| compound | symmetry | system | method | ¹³C hyperfine A-tensor eigenvalue closest to zero [MHz] | ¹³C hyperfine principal value A$_{2}$ (intermediate in magnitude) [MHz] | largest-magnitude principal component of the carbon-13 HFC tensor [MHz] | core polarisation term of the ¹³C isotropic HFCC [MHz] |
|---|---|---|---|---|---|---|---|
| 3C-SiC | F-43m | Zn-for-Si substitution, 3C polytype, charge -1, spin 1/2, about C3v symmetry, nucleus: C with 4 Si at 1.88 to 1.90 Å, 2.93 Å from the atom with the most spin, mean of 3 alike | DFT-HSE06 | 8.37 | 8.57 | 23.5 | -5.30 |